BaYAgCuO5 (P4mm, #99), (001) biaxial strain, ε = +1% | PBE | ε⊥ (normal to the (001) plane): -1.163 %